DFT results

With SCAN, we obtain for the (0 1 0) facet of ordered MgS₀.₅Se₀.₅ [Pmmn, no. 59] (21.3 Å thick film) (remark: doubtful: it includes the strain energy of another functional's geometry) a surface energy of 0.44 J/m².

With MACE-MPA-0 (machine-learned potential), we obtain for the (1 1 0) facet of CoMnRuSn [F4̄3m, no. 216] (6.4 Å thick film) a surface energy of 1.55 J/m².

Calculations on the (010) surface of Sc5SeS5 [P-1] (16.4 Å film) with PET-OMat-S (machine-learned potential) yield a surface energy of 1.38 J/m².

Calculations on the (001) surface of Ag2Cu7 [Immm] (12.5 Å film) with GAM (remark: doubtful: it includes the strain energy of another functional's geometry) yield a surface energy of 0.74 J/m².

Calculations on the (0 1 0) facet of InMoO₄ [Cmmm, no. 65] (13.6 Å thick film) with r2SCAN+rVV10 yield a surface energy of 0.99 J/m².

With PET-MAD-S 1.6 (machine-learned potential), we obtain for the (112̄0) facet of C₂P₂Ti₃V [P3m1, no. 156] (7.8 Å thick film) a surface energy of 2.64 J/m².

With r2SCAN, we obtain for the (101̄0) facet of wurtzite boron phosphide [P6₃mc, no. 186] (13.8 Å thick film) a surface energy of 1.60 J/m².

With r2SCAN, we obtain for the (1 1 0) facet of CoGeMgRu [F4̄3m, no. 216] (10.4 Å thick film) a surface energy of 1.72 J/m².

With r2SCAN+rVV10, we obtain for the (1 0 0) facet of CaScSe₂ [P4/nmm, no. 129] (7.9 Å thick film) a surface energy of 1.00 J/m².

Calculations on the (1 0 1) facet of Ir₅Mo₄V [P4/mmm, no. 123] (10.8 Å thick film) with vdW-DF-cx (remark: doubtful: it includes the strain energy of another functional's geometry) yield a surface energy of 3.75 J/m².

Calculations on the (1 0 0) facet of Si₂V₂W [P4/mbm, no. 127] (19.3 Å thick film) with PBEsol yield a surface energy of 2.62 J/m².

With PET-OMat-S (machine-learned potential), we obtain for the (0 1 0) facet of SmOF (samarium oxyfluoride) [Pnma, no. 62] (5.6 Å thick film) a surface energy of 1.04 J/m².

Calculations on the (1 1 0) facet of zircon-type holmium arsenate (7.5 Å thick film) with PBEsol yield a surface energy of 0.65 J/m².

Calculations on the (1 0 0) facet of As₂CuLu [P4/nmm, no. 129] (7.6 Å thick film) with mBEEF (remark: doubtful: it includes the strain energy of another functional's geometry) yield a surface energy of 1.12 J/m².

With SevenNet-0 (machine-learned potential), we obtain for the (1 1 0) facet of Cs₂F₆Hg [Fm3̄m, no. 225] (12.8 Å thick film) a surface energy of 0.08 J/m².

Calculations on the (1 1 0) facet of ordered Cs₀.₂Rb₀.₈Br [I4/mmm, no. 139] (6.9 Å thick film) with r2SCAN yield a surface energy of 0.11 J/m².

Calculations on the (110) surface of Ti2Nb2CN3 [P4mm] (8.7 Å film) with N12 (remark: doubtful: it includes the strain energy of another functional's geometry) yield a surface energy of 1.38 J/m².

With EAM (force field), we obtain for the (1 0 0) facet of Al₅Cu₃ [C2/m, no. 12] (4.6 Å thick film) a surface energy of 1.20 J/m².

Calculations on the (110) surface of ZrW2MoN2 [P4mm] (8.5 Å film) with HSE06 (remark: doubtful: it includes the strain energy of another functional's geometry) yield a surface energy of 2.01 J/m².

With r2SCAN, we obtain for the (001) surface of Cu7GaAl4 [P-1] (6.3 Å film) a surface energy of 1.15 J/m².

Calculations on the (1 0 0) facet of Au₄GaHf [Cmmm, no. 65] (4.9 Å thick film) with HSE06 (remark: doubtful: it includes the strain energy of another functional's geometry) yield a surface energy of 0.97 J/m².

With r2SCAN, we obtain for the (1 1 0) facet of HfScZn₂ [Fm3̄m, no. 225] (4.6 Å thick film) a surface energy of 1.50 J/m².

Calculations on the (1 1 0) facet of IrMgZn [I4mm, no. 107] (8.9 Å thick film) with r2SCAN yield a surface energy of 1.60 J/m².

With PET-OMAD-S (machine-learned potential), we obtain for the (11-20) surface of In5N2PAs2 [R3m] (5.9 Å film) a surface energy of 0.56 J/m².

Calculations on the (0 0 1) facet of La₃PSe₂ [Immm, no. 71] (12.8 Å thick film) with HSE06 (remark: doubtful: it includes the strain energy of another functional's geometry) yield a surface energy of 0.74 J/m².

Calculations on the (112̄0) facet of MoTa₂Ti₆ [P3̄, no. 147] (15.7 Å thick film) with rev-vdW-DF2 (remark: doubtful: it includes the strain energy of another functional's geometry) yield a surface energy of 2.23 J/m².

With optB86b-vdW, we obtain for the (112̄0) facet of IrB (iridium monoboride) [P6̄m2, no. 187] (13.6 Å thick film) (remark: doubtful: it includes the strain energy of another functional's geometry) a surface energy of 2.63 J/m².

Calculations on the (0 1 0) facet of GeNi₅ [Cmmm, no. 65] (10.4 Å thick film) with r2SCAN yield a surface energy of 2.62 J/m².

Calculations on the (110) surface of K2Se5 [C2/m] (12.3 Å film) with LDA (remark: doubtful: it includes the strain energy of another functional's geometry) yield a surface energy of 0.28 J/m².

Calculations on the (10-10) surface of Sc6RhAs2 [P-62m] (12.7 Å film) with r2SCAN yield a surface energy of 0.92 J/m².

Calculations on the (110) surface of RuNi4Al5 [P4/mmm] (8.3 Å film) with r2SCAN yield a surface energy of 1.86 J/m².

With MACE-MPA-0 (machine-learned potential), we obtain for the (100) surface of Pd5Ni7 [C2/m] (11.7 Å film) a surface energy of 1.80 J/m².